DFT results

We ran r2SCAN+rVV10 on Zn2Hg2PbSe5 in R3m (remark: doubtful: the gap is so narrow that the bands may be inverted) and found that its mean electron mass is 0.06 m_e.

When Rb2SBr4 in I4/mmm (+3% shear strain between [100] and [001]) is calculated with rMS-RPBEl (remark: doubtful), the mean electron mass is 1.09 m_e.